Computed values

We ran r²SCAN+D3(BJ) on the (112̄0) surface of LiNbO3-type TiMgO₃ (R3c, #161) (10.1 Å film) and found that its electron affinity (EA) is 4.0 eV. When a (001) film of Pb3S2Br2 (about 8 Å thick (on the ordered crystal's own axes)) is calculated with DFT (PBEsol), the electron affinity (EA) is 3.8 eV. When the (010) surface of RbBr₂Cl (Cm, #8) (5.1 Å film) is calculated with DFT (r2SCAN), the electron affinity (EA) is 4.1 eV. We ran DFT (PBEsol) on the (112̄0) surface of ordered Sn₀.₂₅Ge₀.₇₅S₀.₅Se₀.₅ (R3m, #160) (9.8 Å film) and found that its electron affinity (EA) is 4.1 eV. We ran MS1 on the (112̄0) surface of CeRbSe₂ (R3̄m, #166) (4.3 Å film) and found that its electron affinity (EA) is 2.7 eV. When an isolated sheet of CdVI₄ (C2/m, #12) (2 layers) is calculated with rVV10, the electron affinity (EA) is 4.5 eV. We ran DFT (PBEsol) on the (010) surface of Zn₂SrF₆ (C2/m, #12) (8.0 Å film) and found that its electron affinity (EA) is 2.9 eV. When the (001) surface of PtPdAs₄ (P2₁/c, #14) (6.0 Å film) is calculated with optB88-vdW, the electron affinity (EA) is 5.0 eV. We ran hybrid DFT (HSE06) on the (100) surface of AuCs₂Br₇ (I4/mmm, #139) (4.0 Å film) and found that its electron affinity (EA) is 4.8 eV. We ran sX-LDA on the (110) surface of BiCaO₂Cl (P2₁/m, #11) (10.2 Å film) and found that its electron affinity (EA) is 3.1 eV. When the (101̄0) surface of MnSrCs₂Br₆ (P3̄m1, #164) (6.7 Å film) is calculated with r²SCAN+rVV10, the electron affinity (EA) is 2.3 eV. We ran GAM on the (100) surface of ordered InAs₀.₂Sb₀.₈ (I4̄, #82) (15.2 Å film) and found that its electron affinity (EA) is 3.5 eV.